DFT results

tetragonal SeO$_{2}$ (selenium dioxide) (space group P4$_{2}$/mbc), at 4.5 GPa by DD-RSH-CAM -> theoretical band gap 6.31 eV
tetragonal Nb2 Ru3 Ti2 W1 (space group P4mm), P4mm order with 33% unlike pairs by GGA-PBEsol -> theoretical band gap 0.00 eV
rhombohedral F30 O6 Te7 (space group R-3) by HSE -> theoretical band gap 4.78 eV
orthorhombic As1 Au3 Ba1 Pb4 Sr1 (space group Pmm2) by GGA-PBEsol -> theoretical band gap 0.00 eV